First-principles data

1. La3Y2Sn3 (space group No. 193), Vac_Sn (q = 0), periodic cell with 32 atoms: HSE06 density of states within about 0.4 eV of the Fermi energy 0.766 states/eV per atom